Calculated properties

Within r²SCAN-D4/SMD//B3LYP-D4 with no outer waters, the formation of [Zn(CHO2)(H2O)5]⁺ from [Zn(H2O)6]²⁺ and CHO2⁻ with release of H2O in aqueous solution (ligand, in any protonation state: formate) (remark: the same calculation in ωB97M-V/SMD missed its lab check; the method's mean absolute error on like measurements is 8.8 log units) is found to have a log10 of the association constant at 25 °C of 6.6.
An O atom (in Cl2MoO2; bonded to Mo, and to Si of the surface) of reacted MoO2Cl2 (turned into Cl3MoO2 (with Cl from the slab, on Si)) on Si(100)-(2×1):Cl with Cl–Si–Si–Cl dimers (adsorbed at a surface density of 0.85 × 10¹⁴ per cm²) was studied in r²SCAN on r²SCAN+rVV10 geometries (remark: other products may be lower), where its net Bader charge of the oxygen atom in the ground state equals -1.29 e.
a surface Al vacancy on Al/Ni-terminated NiAl(211) (CsCl structure) (bulk-truncated surface) was studied in r2SCAN (remark: not checked against measurements), where its E_f,eff (300 °C, stoichiometric bulk reference) equals 0.67 eV.
Within r²SCAN+rVV10, (ethylcyclopentadienyl)(pyrrolyl)ruthenium adsorbed on a full inhibitor layer of bis(dimethylamino)dimethylsilane (bound by SiMe2(NMe2)2 → SiC6H17N2* + ½ H2; 1.9 per nm²) on clean Ru(0001) surface (1.57 nm² surface unit cell) (remark: it binds more strongly between the inhibitors) is found to have a smallest separation between an H atom of the molecule and an N atom of an inhibitor of 2.41 Å, a height of the precursor's Ru relative to the undisturbed layer's topmost non-H atom of 1.7 Å and a q_Bader of the adsorbed molecule of -0.01 e.
Within r2SCAN, W self-diffusion along the Σ13 (510)[001] symmetric tilt grain boundary in bcc W (remark: this method missed its lab check; a lower path may exist) is found to have a Q along [001] (formation + migration) of 2.93 eV, a Q along [1-50] (formation + migration) of 5.19 eV and an activation energy difference relative to bulk diffusion, along the easiest direction of -2.56 eV.
Sn on Zn's site next to a vacancy of Zn in wurtzite ZnO (P63mc) (charge +2, spin 1, about Cs symmetry, nucleus: Zn with 4 O at 1.94 to 2.00 Å, 2.0 Å from the atom with the most spin, mean of 2 alike) was studied in r²SCAN on HSE06 geometries (remark: the isotropic part lacks core polarization), where its isotropic hyperfine coupling constant of ⁶⁷Zn equals -10.5 MHz and its ⁶⁷Zn anisotropic hyperfine constant b (A∥ = a + 2b) equals -1.14 MHz.
heavily magnesium-doped GaN (P63mc, 6.25% of the gallium replaced, 2.7×10²¹ dopant atoms/cm³) (periodic dopants in charge state q = 0, undoped lattice parameters from r2SCAN, w/o SOC) was studied in HSE06 on r²SCAN geometries (remark: not checked against measurements), where its VBM shift upon doping, with host-core alignment equals 0.202 eV, its spectral weight retained by the valence band edge equals 72 %, its Mg contribution to the valence band maximum equals 1.1 %, its minority-spin VBM minus majority-spin VBM equals 0.442 eV, its shift of the conduction band minimum on doping, referenced to the host atomic cores equals 0.150 eV and its remaining spectral weight at the bottom of the conduction band equals 98 %.
atomic I adsorbed on Si-terminated tetragonal MoSi2(112) precovered with 12.1 O per nm² (1.24 nm² cell) was studied in optB88-vdW//rev-vdW-DF2 (remark: the same calculation in rev-vdW-DF2 missed its lab check on clean surfaces; the surface itself rearranges; the layer has a lower arrangement that the search missed; may include a further rebuilding of the surface), where its adsorption energy, with more negative values meaning stronger binding equals -2.32 eV and its shift in adsorption energy vs. the clean surface (positive if weaker) equals 0.41 eV.
Within r²SCAN+rVV10, Ge-doped polar orthorhombic ZrO2 (Pca2₁) with Ge on 6.25% of cation sites ((001) layer strained biaxially by -3%, random alloy modelled by a single Zr30Ge2O64 SQS, no domain walls, long axis as 1 and polarization direction as 3, fluorite taken as the nonpolar reference) is found to have an electronic (clamped-ion) part of the piezoelectric coefficient e33 of 0.67 C m⁻², an e33, ionic part of -1.59 C m⁻² and an unrelaxed-ion elastic constant C33 of 456 GPa.
Within harmonic transition-state theory on optB88-vdW//rev-vdW-DF2, the reaction IrCp(CO)2* + H* → Ir(CO)2* + CpH* on Ir(211) (remark: the same calculation in rev-vdW-DF2 missed its lab check on barriers; the saddle is only one stage's, and another may be higher; DFT didn't follow the whole path) is found to have a lg(k_rev/s⁻¹) at 300 °C, site-normalised, unit coverages of 0.4.
Within HSE06 (relaxed in HSE06), F at an interstitial site in amorphous In-Ga-Zn oxide (In:Ga:Zn = 1:2:1 at. ratio) (fluoride site at q = -1, bond lengths F–Zn 2.04 Å and F–Ga 2.05 Å, EF at the CBM, referenced to ½F2) (remark: a learned potential made the glass; not checked against measurements; one site in one model) is found to have a formation energy in charge state -1 of -3.30 eV.
Within transition-state theory on r²SCAN+rVV10, the reaction O-[C4H12NSi]* + Ru(dmpd)2 → O-Ru(dmpd)* + [C4H12NSi]dmpd (Ru(dmpd)2 = bis(2,4-dimethylpentadienyl)ruthenium) at a full inhibitor layer of bis(dimethylamino)dimethylsilane (bound by SiMe2(NMe2)2 + H* → SiC4H12N* + C2H7N; 2.1 per nm²) on a-SiO2 slab with 4.1 surface OH per nm² (in-plane cell area 1.45 nm², pressure of the gas 10 Pa) (remark: not checked against measurements; a higher saddle may lie on the way; a spectator ligand has slipped on or left its metal; one patch of a glass that a learned potential made; the slab has a lower form; with estimated vibrations) is found to have a log10(A / s⁻¹) for the reaction from the adsorbed state at 250 °C of 13.5 and a common logarithm of the forward reaction rate coefficient (per second, from the adsorbed state) at 250 °C of -31.2.
InGaZnO4:H (R3m, 2.78% substitution on the O site, [H] = 1.4×10²¹ cm⁻³) (crystal with Ga and Zn in separate layers, periodic array of neutral dopants, site beside 1 Ga and 3 Zn, at the undoped r2SCAN lattice, site symmetry m, no spin-orbit coupling) was studied in TASK on r²SCAN geometries (remark: not checked against measurements), where its rms electron–impurity matrix element times supercell volume at momentum transfer 0.73 Å⁻¹, 1.51 eV from the band edge equals 110 eV Å³.
Within RPBE on r²SCAN+rVV10 geometries, a w-AlN(0001) capacitor with SrO-terminated SrRuO3(001) electrodes under short-circuit boundary conditions (t = 8 cation planes, SrRuO3 (Pm-3m perovskite) strained to film, abrupt, single-domain) (remark: the same calculation in HSE06 missed its lab check; an electrode reconstructed; carriers spilled into the film in r2SCAN+rVV10, so barriers and fields reflect a pinned band edge, not the interface) is found to have an electron Schottky barrier height with polarization pointing away from the interface of 4.49 eV, a φBn at the interface where P points from the film into the electrode of -0.10 eV, a Schottky barrier for holes ΦBp (P away from the contact) of -0.35 eV and a p-type Schottky barrier with polarisation pointing towards the interface of 4.24 eV.
gaseous SnMe3(OH) (name: hydroxotrimethyltin) was studied in ωB97M-V//ωB97X-D3(BJ) (remark: the ion is at best metastable), where its contribution from outside the free atoms' occupied shells to the extra electron's orbital in the optimised anion equals 8 % and its r_rms (added-electron orbital, anion at its optimized geometry) equals 2.4 Å.
Within HSE06 ΔSCF on r²SCAN geometries, a Zn atom (neighbours O at 1.84, 1.87 and 2.00 Å; nearest metal Zn at 2.93 Å) in low-density a-InGaZnO4 (ρ = 4.75 g/cm³) (pristine, quenched model 8) (remark: not checked against measurements; a learned potential made the glass) is found to have a Zn 2p chemical shift in binding energy, referenced to the average of all Zn sites in the defect-free film of 0.47 eV.
Within HSE06, the F_O-Al_Sn complex in rutile tin(IV) oxide (ground-state structure at each charge state q) (remark: the supercell may bias an open shell's anisotropy; its two charges lie on unlike sites or axes; not checked against measurements) is found to have a Fermi level above EV at which the stable charge state changes between +1 and 0, for a hydrostatic volume change of -1.5% of 0.352 eV, a Fermi level above EV at which the stable charge state changes between +1 and 0, for a hydrostatic volume change of +1.5% of 0.384 eV, a CTL (+1/0) referenced to the valence band edge, -2% in-plane biaxial strain on (001) of 0.361 eV, a CTL (+1/0) referenced to the valence band edge, +2% in-plane biaxial strain on (001) of 0.367 eV, a Fermi level above EV at which the stable charge state changes between +1 and 0, at -1% strain under uniaxial stress along [100] of 0.372 eV and a Fermi level above EV at which the stable charge state changes between +1 and 0, at +1% strain under uniaxial stress along [100] of 0.371 eV.
Within scalar-relativistic r²SCAN, the Kr–Ba pair (neutral atoms, isolated) (lowest state identified, negative values mean the barium end is negative) is found to have a dipole moment with the atoms 0.8 Å apart of 0.48 D, a dipole moment with the atoms 0.9 Å apart of 1.01 D, a dipole moment with the atoms 1 Å apart of 1.09 D, a dipole moment with the atoms 1.1 Å apart of 0.99 D, a dipole moment with the atoms 1.2 Å apart of 1.15 D and a dipole moment with the atoms 1.3 Å apart of 1.28 D.
Within TASK, an O vacancy near the a-HfO2/monolayer-WSe2 interface (2.0 Å from interface 2 in a-HfO2, coordinated by 3 Hf) (remark: one site in one model; shallow levels aren't counted; the defect moves or rebonds away from this site; a lower structure may be missing) is found to have a charge state of lowest formation energy for EF at the WSe2 monolayer VBM of 2 e and an equilibrium charge state (EF at the 1L-WSe2 CBM) of 0.00 e.
Within PBEsol ΔSCF on r²SCAN+rVV10 geometries, a Si atom (in C3H9Si; bonded to 3 C, and to 3 Co of the surface) of reacted SiHMe3 (split into C3H9Si (on Co) and H (on Co)) on bare Co(0001) (coverage 1.19 per nm²) (remark: not checked against measurements; other products may be lower) is found to have a core-level Si 2p3/2 binding-energy shift (relative to Si bonded to H and 3 C in gaseous SiHMe3, after adding the adsorbate-free surface's work function) of -1.41 eV.
Within PBEsol on rescaled RPBE geometries, the Cl–vacancy complex in cubic Ni (nickel) (No. 225) (ferromagnetic phase) (remark: not checked against measurements) is found to have a log₁₀(N_vac/N_host) for a trapped Cl fraction of 0.5 at T = 100 °C of -54.6, a log₁₀(N_vac/N_host) for a trapped Cl fraction of 0.5 at T = 400 °C of -31.3 and a log₁₀(N_vac/N_host) for a trapped Cl fraction of 0.5 at T = 800 °C of -20.5.
Within RPBE, a 5-atom Au cluster on bare TiN(111), ending in Ti (lowest form found, unreacted with the surface) (remark: the same calculation in r2SCAN+rVV10 missed its lab check; the program warned about an electronic state; the slab's magnetism may be an artefact) is found to have an energy gain per atom on clustering of isolated adatoms (positive if clustering is favorable) of -0.06 eV and a reaction energy for cluster(N) → cluster(N−1) + isolated adatom, all adsorbed of -0.24 eV.
Within r²SCAN-D4//ωB97X-D3(BJ), the gas-phase reaction e + SiFCl2I → SiFCl2 + I⁺ + 2e (remark: not checked against measurements) is found to have a thermochemical onset at 0 K of 13.47 eV.
The reaction Al-O + H2O → Al-OH + H-O of one molecule with one Al-O bond in amorphous-phase MgAl2O4 (one typical site, d(Al–O) = 1.91 Å, ∠Al–O–X = 91°, 95° and 166° to this bond, attacked Al coordination 6 O, leaving O coordination 3 Al + 1 Mg) was studied in PBE0-D3(BJ) on r²SCAN+rVV10 geometries (remark: barely checked against measurements; a learned potential made the glass; other bonds change too; probably about 0.2 eV too low, to judge by coupled cluster on molecules; the search is unsure in glasses with a metal), where its TS energy (relative to the isolated molecule and bare glass) equals 2.04 eV.
Within r2SCAN, Bi-doped tetragonal (P42/nmc) ZrO2 with Bi on 18.8% of cation sites and compensating vacancies on 4.69% of O sites (0 GPa, Zr26Bi6O61 quasirandom supercell, single configuration) (remark: not checked against measurements; the tetragonal cell has distorted in this method) is found to have a short lattice constant of the pseudocubic cell of 5.178 Å, an intermediate pseudo-cubic cell parameter of 5.185 Å and a longest cell edge in the pseudocubic setting of 5.264 Å.
the reaction AlH2F* → AlHF* + H* on Al-terminated Al3Ti(110) was studied in r²SCAN+rVV10//rev-vdW-DF2 (remark: the same calculation in rev-vdW-DF2 missed its lab check), where its activation energy from the adsorbed reactant equals 0.42 eV and its saddle-point energy with respect to the gaseous reactant equals -1.69 eV.
Within r²SCAN+rVV10, polar orthorhombic (Pca21) Hf0.5Zr0.5O2 with Sr on 3.12% of the cation sites and compensating vacancies on 1.56% of the O sites ((111) film at +3% biaxial strain, one quasi-random Zr16Hf15SrO63 cell, single domain, axis 1 the long one and 3 along the polarization as counted from fluorite) is found to have an unrelaxed-ion elastic constant C33 of 408 GPa.
Within unimolecular rate theory on r²SCAN-D4//PBE0-D3(BJ), gaseous CH3 (p = 10 Pa, p(N2) = 100 Pa) (remark: the same calculation in ωB97M-V missed its lab check on main-group rates) is found to have a log₁₀ k_uni,tot (s⁻¹), upper bound for one-step decomposition at T = 100 °C of -51.6, a log₁₀ k_uni,tot (s⁻¹), upper bound for one-step decomposition at T = 200 °C of -38.3, a log₁₀ k_uni,tot (s⁻¹), upper bound for one-step decomposition at T = 300 °C of -29.7 and a log₁₀ k_uni,tot (s⁻¹), upper bound for one-step decomposition at T = 400 °C of -23.7.
gaseous SiMe2(NC4H8) (name: dimethyl(pyrrolidino)silicon) was studied in binary-encounter-Bethe (BEB) theory on Hartree-Fock orbitals with an ωB97M-V threshold (remark: not checked against measurements), where its electron-impact ionization rate constant (Maxwellian EEDF, Te = 2 eV) equals 1.2e-15 m³/s, its electron-impact ionization rate constant (Maxwellian EEDF, Te = 3 eV) equals 6e-15 m³/s, its electron-impact ionization rate constant (Maxwellian EEDF, Te = 5 eV) equals 3.1e-14 m³/s and its electron-impact ionization rate constant (Maxwellian EEDF, Te = 10 eV) equals 1.5e-13 m³/s.
Within HSE06, oxygen vacancy near the Al2O3/Al0.25Ga0.75N(0001) interface (0.8 Å into the amorphous Al2O3 from interface 1, the Ga face, (0001), of Al0.25Ga0.75N against Al2O3, total charge +2, reaction: H in the O vacancy + H on a nearby anion → the vacancy + H2) (remark: one path at one site in one model; not checked against measurements) is found to have an ETS − EIS of 1.19 eV, an Ea,rev of 0.12 eV and a total-energy change from initial to final state of 1.07 eV.
wurtzite-structure AlN with 33.3% of its cation sites occupied by La ((0001) film, -1% biaxial strain, one Al32La16N48 SQS) was studied in LDA (remark: the same calculation in r2SCAN+rVV10 missed its lab check), where its ε∞,⊥ equals 6.69 and its optical dielectric constant along the c-axis equals 6.65.
Within r²SCAN-D4/SMD//B3LYP-D4, the HF-aided reaction of liquid water with SiH(SiH3)2-F (a cluster model of silicon after a halogen etch) that breaks the Si-F bond (3 additional explicit water molecules, 1 M etchant, direct pathway without adduct formation) (remark: this method missed its lab check; the change with temperature is unreliable) is found to have a log10 of the pseudo-first-order Eyring rate constant per bond in s⁻¹ at 80 °C and 1 mol/L etchant of 2.3.